Simulation summary

[DFT (r2SCAN)] Sr₂NbSbO₇ (space group Cm) (remark: doubtful: the cell and its end members may not have kept one structure): ΔH_mix relative to Sr₂Nb₂O₇ (Cmc21) and Sr₂Sb₂O₇ (Cmc21) = -13.86 meV atom⁻¹